{"formula": "WMo2O6", "sg": "P42/mnm", "xc": "r²SCAN+U", "per-atom electron population of the occupied W(5d) states": 3.0, "barycentre of the filled part of the W 5d band referenced to the valence band edge Ev [eV]": -5.85, "per-atom electron population of the occupied Mo(4d) states": 4.0, "barycentre of the filled part of the Mo 4d band referenced to the valence band edge Ev [eV]": -2.83, "per-atom electron population of the occupied O(2p) states": 4.9, "barycentre of the filled part of the O 2p band referenced to the valence band edge Ev [eV]": -4.31}
{"formula": "Sr2Cu2Sn", "sg": "C2/c", "xc": "r²SCAN", "Im ε_inter at ħω = 0.5 eV": 37, "Im ε_inter at ħω = 0.75 eV": 44, "Im ε_inter at ħω = 1 eV": 42, "Im ε_inter at ħω = 1.25 eV": 33, "Im ε_inter at ħω = 1.5 eV": 24, "Im ε_inter at ħω = 2 eV": 16}
{"formula": "LaPTe", "sg": "Pnma, no. 62", "xc": "r²SCAN+rVV10", "Im ε_inter at ħω = 0.5 eV": 9.7, "Im ε_inter at ħω = 0.75 eV": 4.0, "Im ε_inter at ħω = 1 eV": 5.1, "Im ε_inter at ħω = 1.25 eV": 4.1, "Im ε_inter at ħω = 1.5 eV": 4.3, "Im ε_inter at ħω = 2 eV": 8.5}
{"formula": "ZnCr₄C₂P", "sg": "P6̄m2, no. 187", "xc": "r²SCAN", "Vzz at the P nucleus [×10²¹ V/m²]": -4.55, "EFG asymmetry parameter η at the P site": 0.00}